At the TASK on r²SCAN geometries level, ZnO (hexagonal, P63mc) with 2.78% Pb occupancy on the Zn site (1.2×10²¹ cm⁻³) (periodic dopants in the neutral charge state, lattice vectors of the r2SCAN-relaxed undoped host, spin-orbit effects omitted) (remark: not checked against measurements) shows a folding-corrected conduction band slope dE/dk relative to the undoped band's, at the energy one electron per dopant would fill up to of 0.93, a spectral weight retained by the unfolded CB at the energy that one electron per dopant would fill it to of 82 %, a Pb contribution to the conduction band at the energy reached by filling it with one electron per dopant of 3.2 % and a wavefunction weight of the undoped conduction band on the replaced atom, at the nominal Fermi level for one electron per impurity atom of 1.2 %.
At the HSE06 on r²SCAN+rVV10 geometries level, Re-doped HfS2 (P3̅m1), 11.1% Re_Hf, 1.7×10²¹ cm⁻³ (layered bulk crystal, periodic neutral dopants, pristine r2SCAN+rVV10 cell, no SOC) (remark: not checked against measurements) shows a folding-corrected conduction band slope dE/dk relative to the undoped band's, at the energy one electron per dopant would fill up to of 0.95, a spectral weight retained by the unfolded CB at the energy that one electron per dopant would fill it to of 75 %, a Re contribution to the conduction band at the energy reached by filling it with one electron per dopant of 22 % and a wavefunction weight of the undoped conduction band on the replaced atom, at the nominal Fermi level for one electron per impurity atom of 8.3 %.
At the DFT-r2SCAN level, P-site-doped BP (F-43m) with 6.7×10²⁰ C atoms per cm³ (1.56% of that sublattice) (periodic dopants in the neutral charge state, lattice vectors of the r2SCAN-relaxed undoped host, spin-orbit effects omitted) (remark: not checked against measurements) shows a ratio of doped to pristine band group velocity at the Fermi level, with supercell folding corrected for of 0.99, a spectral weight retained by the unfolded band at EF of 98 %, a projection of the band onto C atoms at the Fermi surface of 1.5 % and a projected weight of the undoped band on the atom to be replaced, at the Fermi surface of 0.9 %.
According to LAK on r²SCAN geometries, Se-substituted InN (P63mc, N-site dopant fraction 2.78%, dopant density 8.9×10²⁰ cm⁻³) (periodic dopants in the neutral charge state, lattice vectors of the r2SCAN-relaxed undoped host, spin-orbit effects omitted) (remark: not checked against measurements) has a ratio of doped to pristine band group velocity at the Fermi level, with supercell folding corrected for of 1, a spectral weight retained by the unfolded band at EF of 97 %, a projection of the band onto Se atoms at the Fermi surface of 1.0 % and a projected weight of the undoped band on the atom to be replaced, at the Fermi surface of 1.6 %.
According to HSE06 on r²SCAN geometries, ZnSe (F-43m) with Br on 3.12% of the Se sites (6.9×10²⁰ cm⁻³) (periodic array of neutral dopants, at the undoped r2SCAN lattice, no spin-orbit coupling) (remark: not checked against measurements) has a ratio of doped to pristine band group velocity at the Fermi level, with supercell folding corrected for of 1, a spectral weight retained by the unfolded band at EF of 97 %, a projection of the band onto Br atoms at the Fermi surface of 2.0 % and a projected weight of the undoped band on the atom to be replaced, at the Fermi surface of 1.8 %.
According to TASK on r²SCAN geometries, ZnO (P63mc) with Pb on 1.39% of the Zn sites (5.9×10²⁰ cm⁻³) (periodic array of neutral dopants, at the undoped r2SCAN lattice, no spin-orbit coupling) (remark: not checked against measurements) has a folding-corrected conduction band slope dE/dk relative to the undoped band's, at the energy one electron per dopant would fill up to of 0.95, a spectral weight retained by the unfolded CB at the energy that one electron per dopant would fill it to of 90 %, a Pb contribution to the conduction band at the energy reached by filling it with one electron per dopant of 1.7 % and a wavefunction weight of the undoped conduction band on the replaced atom, at the nominal Fermi level for one electron per impurity atom of 0.7 %.
According to LAK on r²SCAN geometries, InGaZnO4 (space group R3m) doped with 1.4×10²¹ cm⁻³ Sb on 11.1% of the Zn sites (ordered uncharged dopants of point symmetry m, crystal with separate gallium and zinc layers, r2SCAN-optimized lattice of the undoped material, spin-orbit effects ignored) (remark: not checked against measurements; another form is close in energy, and other methods may prefer it) has a ratio of doped to pristine band group velocity at the Fermi level, with supercell folding corrected for of 0.90, a spectral weight retained by the unfolded band at EF of 81 %, a projection of the band onto Sb atoms at the Fermi surface of 3.9 % and a projected weight of the undoped band on the atom to be replaced, at the Fermi surface of 0.9 %.
At the HSE06 on r²SCAN geometries level, GaP (F-43m) with Se on 3.12% of the P sites (7.7×10²⁰ cm⁻³) (periodic array of neutral dopants, at the undoped r2SCAN lattice, no spin-orbit coupling) (remark: not checked against measurements) shows a ratio of doped to pristine band group velocity at the Fermi level, with supercell folding corrected for of 1.04, a spectral weight retained by the unfolded band at EF of 78 %, a projection of the band onto Se atoms at the Fermi surface of 3.3 % and a projected weight of the undoped band on the atom to be replaced, at the Fermi surface of 1.2 %.
According to LAK on r²SCAN geometries, F-43m 3C-SiC with O impurities filling 6.25% of the Si sites (N_O = 3.0×10²¹ cm⁻³) (neutral dopants in a periodic supercell, undoped r2SCAN lattice parameters, C2v site symmetry, without SOC) (remark: not checked against measurements) has a folding-corrected conduction band slope dE/dk relative to the undoped band's, at the energy one electron per dopant would fill up to of 0.85, a spectral weight retained by the unfolded CB at the energy that one electron per dopant would fill it to of 67 %, an O contribution to the conduction band at the energy reached by filling it with one electron per dopant of 8.5 % and a wavefunction weight of the undoped conduction band on the replaced atom, at the nominal Fermi level for one electron per impurity atom of 4.8 %.
At the DFT-r2SCAN level, cubic BN (F-43m) with O on 3.12% of the N sites (2.7×10²¹ cm⁻³) (periodic array of neutral dopants, at the undoped r2SCAN lattice, no spin-orbit coupling) (remark: not checked against measurements; the mass is rough, as the band is strongly mixed) shows a ratio of doped to pristine band group velocity at the Fermi level, with supercell folding corrected for of 0.95.
At the TASK on r²SCAN geometries level, InGaZnO4 (space group R3m) doped with 1.4×10²¹ cm⁻³ Pb on 11.1% of the In sites (crystal with separate Ga and Zn layers, neutral dopants in a periodic supercell, undoped r2SCAN lattice parameters, without SOC) (remark: not checked against measurements) shows a folding-corrected conduction band slope dE/dk relative to the undoped band's, at the energy one electron per dopant would fill up to of 0.98, a spectral weight retained by the unfolded CB at the energy that one electron per dopant would fill it to of 81 %, a Pb contribution to the conduction band at the energy reached by filling it with one electron per dopant of 3.1 % and a wavefunction weight of the undoped conduction band on the replaced atom, at the nominal Fermi level for one electron per impurity atom of 2.8 %.
According to TASK on r²SCAN geometries, cubic BN (F-43m) with Ge on 6.25% of the B sites (5.3×10²¹ cm⁻³) (periodic array of neutral dopants, at the undoped r2SCAN lattice, no spin-orbit coupling) (remark: not checked against measurements) has a ratio of doped to pristine band group velocity at the Fermi level, with supercell folding corrected for of 1, a spectral weight retained by the unfolded band at EF of 93 %, a projection of the band onto Ge atoms at the Fermi surface of 14 % and a projected weight of the undoped band on the atom to be replaced, at the Fermi surface of 4.1 %.
At the HSE06 on r²SCAN geometries level, the P-4m2 phase of InAlP2 in which silicon substitutes for 12.5% of the aluminum atoms (1.4×10²¹ dopants per cm³) (long-range-ordered alloy, regularly spaced neutral dopants, constrained to the pristine r2SCAN cell, no SO coupling) (remark: not checked against measurements) shows a ratio of doped to pristine band group velocity at the Fermi level, with supercell folding corrected for of 0.96, a spectral weight retained by the unfolded band at EF of 91 %, a projection of the band onto Si atoms at the Fermi surface of 7.5 % and a projected weight of the undoped band on the atom to be replaced, at the Fermi surface of 2.6 %.
At the DFT-r2SCAN level, Sb-site-doped InSb (F-43m) with 2.3×10²⁰ Ge atoms per cm³ (1.56% of that sublattice) (non-SOC calculation, ordered array of charge-neutral dopants, undoped r2SCAN+rVV10 cell parameters) (remark: not checked against measurements) shows a ratio of doped to pristine band group velocity at the Fermi level, with supercell folding corrected for of 0.99, a spectral weight retained by the unfolded band at EF of 98 %, a projection of the band onto Ge atoms at the Fermi surface of 1.6 % and a projected weight of the undoped band on the atom to be replaced, at the Fermi surface of 1.2 %.
According to HSE06 on r²SCAN geometries, cubic SrTiO3 (Pm-3m) with Zr on 12.5% of the Ti sites (2.1×10²¹ cm⁻³) (periodic array of neutral dopants, at the undoped r2SCAN lattice, no spin-orbit coupling) (remark: not checked against measurements; forms that distort the whole host were lower) has a folding-corrected conduction band slope dE/dk relative to the undoped band's, at the energy one electron per dopant would fill up to of 1.05, a spectral weight retained by the unfolded CB at the energy that one electron per dopant would fill it to of 91 %, a Zr contribution to the conduction band at the energy reached by filling it with one electron per dopant of 4.9 % and a wavefunction weight of the undoped conduction band on the replaced atom, at the nominal Fermi level for one electron per impurity atom of 12 %.
At the TASK on r²SCAN+rVV10 geometries level, 2H-WS2 (space group P63/mmc) with Tc replacing 4.17% of the W atoms (7.7×10²⁰ cm⁻³) (bulk vdW solid, neutral dopant array, undoped-host lattice parameters from r2SCAN+rVV10, site point group mm2, SOC off) (remark: not checked against measurements; another form is close in energy, and other methods may prefer it) shows a folding-corrected conduction band slope dE/dk relative to the undoped band's, at the energy one electron per dopant would fill up to of 0.99, a spectral weight retained by the unfolded CB at the energy that one electron per dopant would fill it to of 77 %, a Tc contribution to the conduction band at the energy reached by filling it with one electron per dopant of 3.8 % and a wavefunction weight of the undoped conduction band on the replaced atom, at the nominal Fermi level for one electron per impurity atom of 3.1 %.